Simulation summary

r2SCAN meta-GGA predicts that an O atom (bonded to 1 Ga and 3 Zn; 3.54 Å from the defect) at an O vacancy (charge +2; the missing O was bonded to 1 Ga and 3 Zn; nearest metals Ga at 2.1 Å, Zn at 2.4 Å, Zn at 2.4 Å, Zn at 2.6 Å and Zn at 2.9 Å) in amorphous In-Ga-Zn-O (In:Ga:Zn = 1:3:6) (remark: not checked against measurements; a learned potential made the glass; includes a lasting rearrangement of the glass; without the cell's charged background, about 0.2 eV higher per unit of positive charge; with the core hole its sign may differ) has an initial-state O 1s binding-energy shift (relative to its element's mean in the defect-free film) of 0.10 eV and an initial-state O 1s binding-energy shift (relative to the same atom without the defect) of 0.09 eV.
r2SCAN meta-GGA gives an O atom (of a hydroxyl; neighbours Ga at 1.91 Å (which has 4 O), Zn at 2.08 Å (5 O), In at 2.57 Å (6 O); H at 0.997 Å; 1.0 Å from the defect) at interstitial H (charge +1; as a hydroxyl; nearest metals Ga at 2.3 Å, Ga at 2.5 Å, Zn at 2.7 Å, Ga at 3.3 Å and In at 3.3 Å) in amorphous In-Ga-Zn oxide (In:Ga:Zn = 2:1:2) (remark: not checked against measurements; a learned potential made the glass; includes a lasting rearrangement of the glass; without the cell's charged background, about 0.2 eV higher per unit of positive charge; with the core hole its sign may differ) an initial-state O 1s binding-energy shift (relative to its element's mean in the defect-free film) of 0.96 eV and an initial-state O 1s binding-energy shift (relative to the same atom without the defect) of 0.85 eV.
r2SCAN meta-GGA gives an O atom (bonded to 2 In and 1 Ga; 2.71 Å from the defect) at an O vacancy holding two H (charge 0; as two H on metals; the missing O was bonded to 2 Ga and 1 Zn; nearest metals Ga at 1.7 Å, Ga at 1.9 Å, Zn at 2.0 Å, Zn at 3.8 Å and In at 3.9 Å) in amorphous-phase InGaZnO4 (remark: not checked against measurements; a learned potential made the glass; with the core hole its sign may differ) an initial-state O 1s binding-energy shift (relative to its element's mean in the defect-free film) of -0.01 eV and an initial-state O 1s binding-energy shift (relative to the same atom without the defect) of 0.11 eV.
r2SCAN meta-GGA gives an O atom (bonded to 2 In, 1 Ga and 1 Zn; 3.79 Å from the defect) at an O vacancy holding one H (charge -1; as H on metal; the missing O was bonded to 1 In and 2 Zn; nearest metals Zn at 1.9 Å, Zn at 2.2 Å, In at 2.4 Å, In at 2.8 Å and Zn at 3.1 Å) in amorphous In-Ga-Zn-O (In:Ga:Zn = 2:1:3) (remark: not checked against measurements; a learned potential made the glass; it may ionize in a larger cell; metals trap two of the electrons, and in HSE06 such forms are almost never as stable as charge +1; without the cell's charged background, about 0.2 eV higher per unit of positive charge; with the core hole its sign may differ) an initial-state O 1s binding-energy shift (relative to its element's mean in the defect-free film) of 0.25 eV and an initial-state O 1s binding-energy shift (relative to the same atom without the defect) of -0.23 eV.
r2SCAN meta-GGA gives an O atom (bonded to 1 In, 1 Ga and 1 Zn; 3.36 Å from the defect) at an O vacancy (charge 0; the missing O was bonded to 1 In and 2 Ga; nearest metals In at 1.1 Å, Ga at 1.5 Å, Ga at 3.2 Å, Ga at 3.3 Å and Ga at 3.4 Å) in amorphous In-Ga-Zn-O (In:Ga:Zn = 1:4:1) (remark: not checked against measurements; a learned potential made the glass; includes a lasting rearrangement of the glass; with the core hole its sign may differ) an initial-state O 1s binding-energy shift (relative to its element's mean in the defect-free film) of -0.20 eV and an initial-state O 1s binding-energy shift (relative to the same atom without the defect) of 0.11 eV.
r2SCAN meta-GGA gives an O atom (bonded to 1 In and 3 Zn; 3.28 Å from the defect) at an O vacancy (charge 0; the missing O was bonded to 3 In; nearest metals In at 1.4 Å, In at 2.1 Å, In at 2.4 Å, In at 3.3 Å and In at 3.3 Å) in amorphous In-Zn oxide (In:Zn = 2:1) (remark: not checked against measurements; a learned potential made the glass; with the core hole its sign may differ) an initial-state O 1s binding-energy shift (relative to its element's mean in the defect-free film) of 0.32 eV and an initial-state O 1s binding-energy shift (relative to the same atom without the defect) of 0.09 eV.
r2SCAN meta-GGA gives an O atom (bonded to 2 In and 2 Ga; 2.84 Å from the defect) at an O vacancy holding one H (charge +1; as H on metal; the missing O was bonded to 3 In; nearest metals In at 2.1 Å, In at 2.1 Å, In at 2.1 Å, Ga at 3.5 Å and In at 3.8 Å) in amorphous In-Ga-Zn-O (In:Ga:Zn = 3:1:1) (remark: not checked against measurements; a learned potential made the glass; without the cell's charged background, about 0.2 eV higher per unit of positive charge; with the core hole its sign may differ) an initial-state O 1s binding-energy shift (relative to its element's mean in the defect-free film) of 0.39 eV and an initial-state O 1s binding-energy shift (relative to the same atom without the defect) of 0.03 eV.
r2SCAN meta-GGA predicts that an O atom (bonded to 1 In and 3 Zn; 2.77 Å from the defect) at an O vacancy (charge +2; the missing O was bonded to 4 In; nearest metals In at 2.1 Å, In at 2.3 Å, In at 2.6 Å, In at 2.7 Å and Zn at 3.0 Å) in amorphous InZnO_x (In/Zn = 1/1) (remark: not checked against measurements; a learned potential made the glass; includes a lasting rearrangement of the glass; without the cell's charged background, about 0.2 eV higher per unit of positive charge; with the core hole its sign may differ) has an initial-state O 1s binding-energy shift (relative to its element's mean in the defect-free film) of 0.38 eV and an initial-state O 1s binding-energy shift (relative to the same atom without the defect) of 0.26 eV.